Computed values

At the transition-state theory on optB88-vdW//r2SCAN+rVV10 level, the reaction O-[C3H9Si]* + Ru(EtCp)2 → O-Ru(EtCp)* + [C3H9Si]EtCp (Ru(EtCp)2 = bis(ethylcyclopentadienyl)ruthenium) at a full inhibitor layer of (dimethylamino)trimethylsilane (bound by SiMe3(NMe2) + H* → SiC3H9* + C2H7N; 3.9 per nm²), less one molecule per cell, on amorphous Ta2O5 with 4.7 OH per nm² (1.27 nm² cell, gas at 10 Pa) (remark: not checked against measurements; a higher saddle may lie on the way; crowded by its periodic images; from a constrained structure, not a true saddle; one patch of a glass that a learned potential made; the slab has a lower form; with estimated vibrations) shows a log10 of the rate constant of the reaction from the adsorbed state in s⁻¹ (250 °C) of -17.4.

According to r2SCAN ΔSCF, F_{i}–F_{i} in InGaZnO4 (No. 10) (Ga and Zn ordered in rows, charge 0, on the O site with 2 Ga at 1.89 to 1.90 Å and 2 Zn at 1.99 to 2.34 Å, atom: O with 1 O at 1.47 Å, 1 Ga at 1.94 Å and 1 Zn at 1.95 Å, part of the defect) (remark: such values missed their lab check) has a core-level O 1s binding-energy shift (relative to the mean over O's sites in the perfect crystal) of 1.99 eV, an initial-state part of the O 1s shift (relative to the mean over O's sites in the perfect crystal) of 1.61 eV and a final-state (screening) part of the O 1s shift (relative to the mean over O's sites in the perfect crystal) of 0.38 eV.

At the HSE06 (partly with r2SCAN force constants) + T-matrix and Boltzmann transport level, the W_{In} defect in zinc-blende InP (charge +1, 2 unpaired electrons, no free-carrier scattering, 1e20 defects/cm³) (remark: the same calculation in r2SCAN missed its lab check on dopants that give free carriers; the defect's scattering is probably a little low; leaves out scattering by the defect's spin or reorientation) shows a mean phonon-defect scattering rate from the force-constant change alone (0.5 THz) of 0.0076 ns⁻¹, a mean phonon-defect scattering rate from the force-constant change alone (1 THz) of 0.29 ns⁻¹, a mean phonon-defect scattering rate from the force-constant change alone (1.5 THz) of 4.1 ns⁻¹, a mean phonon-defect scattering rate from the force-constant change alone (2 THz) of 24 ns⁻¹ and a mean phonon-defect scattering rate from the force-constant change alone (3 THz) of 39 ns⁻¹.

At the PBEsol level, Ag_4 cluster on the clean TiN(100) surface (lowest form found, unreacted with the surface) (remark: the same calculation in r2SCAN+rVV10 missed its lab check; a larger cell may hold a lower, longer shape) shows a binding energy per atom against isolated adatoms (positive if bound) of 0.58 eV, an energy to detach one atom as an isolated adatom of 1.01 eV, an energy per atom relative to the bulk metal of 1.04 eV, a binding energy per atom against free atoms (positive if bound) of 2.04 eV and an energy to split into adsorbed clusters of 2 and 2 atoms of 1.44 eV.

At the rev-vdW-DF2//r2SCAN+rVV10 level, the reaction HfCl4 → HfCl3* + Cl* on w-CoO(0001) with a bridging OH density of 5.7 × 10¹⁴ cm⁻² (Co native oxide model) (1.40 nm² cell) (remark: not checked against measurements; this method nearly closes the oxide's gap) shows a reaction energy (from the separated reactants to the adsorbed products, with the surface annealed) of -3.07 eV.

At the r2SCAN + transition-state theory with a kT/h prefactor level, a Si dangling bond (backed by three Si, a centre of the Pb family) near the interface of Si4O5N2 on a Si(001) substrate (0.9 Å into the Si from interface 1, total charge 0, reaction: Si-H + HF → Si-F + H2) (remark: one path at one site in one model; the reactants have a lower arrangement; not checked against measurements) shows a log10 of the zero-point-corrected forward rate per second (at 125 °C) of -2.8 and a log10 of the zero-point-corrected forward rate per second (at 400 °C) of 3.9.

According to a collision-limit estimate on r2SCAN-D4//PBE0-D3(BJ), the gas-phase reaction Ba(triaz)2 → Ba(triaz) + triaz (triaz: 1,3-diisopropyltriazenido) (remark: not checked against measurements) has a log10 of an upper bound on the high-pressure rate constant in s⁻¹ (200 °C) of -17.9, a log10 of an upper bound on the high-pressure rate constant in s⁻¹ (300 °C) of -10.9 and a log10 of an upper bound on the high-pressure rate constant in s⁻¹ (400 °C) of -6.1.

At the rev-vdW-DF2 on r2SCAN+rVV10 geometries level, one Nb atom on free-standing monolayer h-BN with a four-atom hole (one N and its three neighbours) whose 6 rim atoms each carry one H (remark: the same calculation in r2SCAN+rVV10 missed its lab check) shows an energy relative to the free atom (at the transition state for passing through) of -0.35 eV and an energy relative to an adatom on the pristine sheet (at the transition state for passing through) of 0.68 eV.

According to HSE06, an O-vacancy defect near the Al2O3–In0.5Ga0.5As(001) (cation-terminated) interface (0.0 Å into the amorphous Al2O3 from interface 2, the lower cation-terminated (001) face of In0.5Ga0.5As against Al2O3, at a site bonded to 1 Al + 1 Ga + 1 In) (remark: one site in one model; shallow levels aren't counted; a lower structure may be missing) has a stable charge across the gap of In0.5Ga0.5As of 2 e.

At the LAK on r2SCAN geometries level, a Ga atom (neighbours O at 1.80, 1.90, 1.90, 1.97 and 2.00 Å; nearest metal Ga at 2.87 Å; 2.33 Å from the defect) at interstitial H (charge +1; as a hydroxyl; nearest metals Ga at 2.3 Å, Ga at 2.5 Å, Ga at 2.5 Å, In at 2.6 Å and Zn at 3.0 Å) in a-InGaZnO (In:Ga:Zn = 2:2:1) (remark: such values missed their lab check; a learned potential made the glass) shows a quadrupole coupling C_Q of ⁷¹Ga of 18.0 MHz and a field-gradient asymmetry η of 0.67.

At the TASK level, a normal Si-Si bond with added hydrogen near the Si(001)/SiO2 interface in model 2 (1.9 Å into the Si from interface 1) (remark: one site in one model; the passivant doesn't stay bonded at the defect; the defect moves or rebonds away from this site; includes a wider rearrangement of the stack; the same calculation in HSE06 missed its lab check) shows a transition level above valence band of Si (+1/0) of 0.53 eV and a transition level above valence band of Si (0/-1) of 0.67 eV.

At the scalar-relativistic r2SCAN level, the Ru–Re pair (neutral atoms, isolated) (lowest electronic state found) shows an energy of the next electron configuration found above the lowest (1.4 Å apart) of 0.79 eV, an energy of the next electron configuration found above the lowest (1.5 Å apart) of 0.79 eV, an energy of the next electron configuration found above the lowest (1.6 Å apart) of 0.68 eV, an energy of the next electron configuration found above the lowest (1.8 Å apart) of 0.49 eV and an energy of the next electron configuration found above the lowest (2 Å apart) of 0.19 eV.

According to r2SCAN on r2SCAN+rVV10 geometries, a C atom (in C2H4; bonded to 2 H and C, and to O of the surface) of reacted C2H4 (inserted into a surface Si-O bond) on a-SiO2 with OH coverage of 4.1 nm⁻² (coverage 0.69 per nm²) (remark: one small patch, and a learned potential made the glass; the surface is metastable, as it has a lower form; other products may be lower) has a Bader charge of C (ground state) of 0.50 e, a Bader charge of C (with the core hole, counting its charge) of -0.57 e and an adsorbate's gain of Bader electrons with the core hole (which overstates the charge transfer) of 0.64.

At the HSE06 level, the Ru_{i} defect in monoclinic HfO2 (in its lowest form at each charge) (remark: not checked against measurements) shows a lowest principal value of the elastic dipole (positive if it expands the crystal) (charge 0) of 4.2 eV, a middle principal value of the elastic dipole (positive if it expands the crystal) (charge 0) of 9.2 eV and a highest principal value of the elastic dipole (positive if it expands the crystal) (charge 0) of 21.9 eV.

According to r2SCAN+rVV10, a C atom (in C2H4O; bonded to 3 H and C) of reacted MeCHO (turned into C2H6NO (with NH2 from the slab, on Si)) on amorphous Si2N2O with 1.7 NH2, 3.4 OH and 3.4 NH per nm² (coverage 0.85 per nm²) (remark: one small patch, and a learned potential made the glass; the surface is metastable, as it has a lower form; other products may be lower) has a bond length C-H of 1.09 Å, a bond length C-C of 1.51 Å and a height above the adsorbate-free surface's top heavy atom of 1.6 Å.

According to scalar-relativistic r2SCAN, the Xe–Ba pair (neutral atoms, isolated) (lowest electronic state found, relative to the separate atoms) (remark: not checked against measurements) has an interaction energy (1.4 Å apart) of 94.77 eV, an interaction energy (1.5 Å apart) of 69.80 eV, an interaction energy (1.6 Å apart) of 51.74 eV, an interaction energy (1.8 Å apart) of 28.12 eV, an interaction energy (2 Å apart) of 15.06 eV and an interaction energy (2.2 Å apart) of 8.083 eV.

According to r2SCAN, an In atom (neighbours O at 2.09, 2.10, 2.16, 2.17 and 2.17 Å; nearest metal In at 3.22 Å; 2.23 Å from the defect) at an O vacancy (charge +1; the missing O was bonded to 2 In and 1 Ga; nearest metals Ga at 1.9 Å, In at 2.2 Å, In at 2.6 Å, In at 3.5 Å and In at 3.7 Å) in amorphous In-Ga-Zn oxide (In:Ga:Zn = 3:1:1) (remark: a learned potential made the glass; it may ionize in a larger cell; this form is never the stable one in HSE06) has a net s spin on the atom (in its PAW sphere) of 0.007 electrons, a net p spin on the atom (in its PAW sphere) of 0.004 electrons and a net d spin on the atom (in its PAW sphere) of 0.003 electrons.

At the ωB97M-V//PBE0-D3(BJ) level, the gas-phase reaction Cu(hfac) + H2O → Cu(OH) + Hhfac (hfac: hexafluoroacetylacetonato) (remark: not checked against measurements) shows a reaction enthalpy at 298 K of 132.4 kJ/mol, a Gibbs energy of reaction at 298 K and 1 bar of 124 kJ/mol, a Gibbs energy of reaction at 500 K and 1 bar of 118 kJ/mol and a Gibbs energy of reaction at 700 K and 1 bar of 113 kJ/mol.

According to LDA + Kubo-Greenwood on PBEsol geometries, randomly located rhodium vacancy defects (V_Rh) in RhSi (No. 62) (12.0 per 100 lattice sites, or 24% of the Rh sites, atoms at rest, averaged over directions) (remark: not checked against measurements; the true value may be far higher, owing to localization; the host has few or slow carriers, so it may be off severalfold) has a residual resistivity of 316 μΩ cm and a residual resistivity per defect concentration of 26 μΩ cm per % of sites.

At the r2SCAN+rVV10 level, Gd-doped polar orthorhombic ZrO2 (Pca2₁) with Gd on 6.25% of cation sites and charge-compensating vacancies on 1.56% of O sites ((001) film at -3% biaxial strain, one quasi-random Zr30Gd2O63 cell, lowest unconstrained path found for polarization reversal in 32 formula units) (remark: not checked against measurements; the path passes a structure below both polar states) shows a switching barrier of 21.8 meV per formula unit.

At the r2SCAN+rVV10 level, BMe3 adsorbed on bare Ru(0001) (coverage 0.99 per nm², intact) (remark: this method missed its lab check) shows an adsorption energy (negative if bound) of -1.37 eV.

At the ωB97X-D3(BJ) level, gaseous BaH2 (name: barium dihydride) shows a Ba-H distance (center to ligand) of 2.276 Å and a H-Ba-H angle of 118 degrees.

According to HSE06 on r2SCAN geometries, a Zn atom (neighbours O at 1.95, 1.96 and 1.97 Å; nearest metal Zn at 2.69 Å; 1.88 Å from the defect) with the most spin in its sphere at an O vacancy (charge +1; the missing O was bonded to 3 In and 1 Zn; nearest metals Zn at 1.9 Å, In at 2.1 Å, In at 2.2 Å, In at 2.8 Å and Zn at 3.0 Å) in a-InGaZnO (In:Ga:Zn = 5:1:3) (remark: not checked against measurements; a learned potential made the glass; it may ionize in a larger cell; the isotropic part lacks core polarization; this form is never the stable one in HSE06) has an isotropic ⁶⁷Zn hyperfine coupling of 253 MHz, a principal ⁶⁷Zn hyperfine value (smallest in size) of 243 MHz, a principal ⁶⁷Zn hyperfine value (middle in size) of 245 MHz and a principal ⁶⁷Zn hyperfine value (largest in size) of 269 MHz.

According to PBE0-D3(BJ)//ωB97X-D3(BJ), the gas-phase ion-pair formation e⁻ + HfCp2(OMe)2 → HfCp2(OMe)⁺ + OCH3⁻ + e⁻ (remark: not checked against measurements) has a thermochemical threshold energy at 0 K of 8.12 eV.